Simulation summary

formula	symmetry	system	method	remark	result
In5AlP5As	P3m1	+1.6% uniaxial strain along [1-100]	PET-OMAD-S (machine-learned potential)	-	energy relative to the unstrained cell 1.699 meV/atom; uniaxial stress, positive in tension 1.355 GPa
NaLiO8Cl2	Amm2	+1.2% biaxial strain in the (100) plane	PET-OMat-S (machine-learned potential)	-	energy relative to the unstrained cell 0.465 meV/atom; mean in-plane stress, positive in tension 0.403 GPa
FeMo	Cmme, #67	ε = +2% along [100], all other strain components zero	EAM (force field)	-	energy relative to the unstrained cell 5.451 meV/atom; uniaxial stress, positive in tension 6.188 GPa
WNb₃O₈	Cmmm, #65	under biaxial strain of +2% in the (010) plane, other dimensions fixed	PET-OMat-S (machine-learned potential)	-	energy relative to the unstrained cell 14.74 meV/atom; mean in-plane stress, positive in tension 8.713 GPa
RuTiSr₂O₆	I4/m, #87	under biaxial strain of -3% in the (110) plane, other dimensions fixed	SevenNet-0 (machine-learned potential)	-	energy relative to the unstrained cell 28.60 meV/atom; mean in-plane stress, positive in tension -13.48 GPa
eta-AuSn4	Ccce	-0.75% biaxial strain in the (001) plane	PBE	doubtful	energy relative to the unstrained cell 0.252 meV/atom
MnLiAs	P4/nmm, #129	biaxial ε∥ = +0.5%, (001) plane	PET-OMat-S (machine-learned potential)	-	energy relative to the unstrained cell 0.327 meV/atom; mean in-plane stress, positive in tension 0.685 GPa
Ga3AlN2P2	Cmm2	+2.4% biaxial strain in the (001) plane	PBEsol+D3(BJ)	-	energy relative to the unstrained cell 8.977 meV/atom; mean in-plane stress, positive in tension 3.827 GPa